Calculated properties

We ran transition-state theory on HSE06-D3(BJ)//r²SCAN+rVV10 on the reaction Si-H* + PH2(tBu) → Si-PH(tBu)* + H2 (PH2(tBu) = (tert-butyl)phosphine) on 2×1 reconstruction of the Si0.5Ge0.5 (100) surface terminated with one hydrogen per dimerized atom (surface cell area 1.22 nm², p = 10 Pa) (remark: r2SCAN+rVV10 missed its lab check on sticking probabilities; one random arrangement of the alloy; with estimated vibrations) and found that its Arrhenius activation energy of the surface reaction starting from the adsorbed state at 250 °C is 1.75 eV, its log10 k_fwd (k_fwd in s⁻¹, adsorbed reactant) at 250 °C is -4.8, its log k_b (base 10, backward reaction, s⁻¹) at 250 °C is -2.0 and its log10 γ (γ = reaction probability per collision) at 250 °C is -17.3.
We ran optB88-vdW//r²SCAN+rVV10 on the reaction C2H5S* → C2H5* + S* at a full inhibitor layer of diethyl sulfide (bound by Et2S → C2H5S* + C2H5*; 2.2 per nm²) on bare TiN(100) surface (slab cell with a surface area of 1.78 nm²) (remark: r2SCAN+rVV10 missed its lab check on layers' densities and losses; the reference surface relaxed to a lower form) and found that its ΔE‡ is 1.60 eV.
We ran rev-vdW-DF2//r²SCAN+rVV10 on the reaction O-H* + HfCp(NMe2)3 → O-Hf(C5H5)(NMe2)2* + HNMe2 (HfCp(NMe2)3 = (cyclopentadienyl)tris(dimethylamido)hafnium) on OH-terminated hexagonal La2O3(0001) at a coverage of 10.0 OH nm⁻² (slab cell with a surface area of 1.20 nm²) (remark: r2SCAN+rVV10 missed its lab check on barriers; includes a rearrangement of the surface; the slab has a lower form; the surface has many forms, and lower ones may exist) and found that its activation energy E_a referenced to the adsorbed state is 0.25 eV.
We ran transition-state theory on ωB97M-V//r²SCAN+rVV10 on the reaction [C2H3O2]* + HfCl4 → Cl* + [C2H3O2]HfCl3* at a full inhibitor layer of acetic acid (bound by AcOH + OH* → C2H3O2* + H2O; 4.5 per nm²), less one molecule per cell, on hydroxylated monoclinic ZrO2(-111), with 4.5 bridging OH per nm² (1.33 nm² cell, gas at 10 Pa) (remark: not checked against measurements; a higher saddle may lie on the way; an unconfirmed saddle; in the adsorbed product the ligand only bridges to the surface; with estimated vibrations) and found that its log k_b (base 10, backward reaction, s⁻¹) at 250 °C is 7.7.